When a silicon-on-lanthanum substitution paired with a germanium-on-lanthanum substitution in hexagonal lanthanum oxide (charge -1, spin 1/2, about C1 symmetry, nucleus: La with 7 O at 2.32 to 2.75 Å, 3.86 Å from the atom with the most spin) is calculated with DD-PBE0 on HSE06 geometries (remark: this charge is never the stable one; the isotropic part lacks core polarization), the ¹³⁹La Fermi contact hyperfine coupling is 9.72 MHz and the ¹³⁹La dipolar hyperfine term A_dip (A∥ = A_iso + 2A_dip) is 1.72 MHz.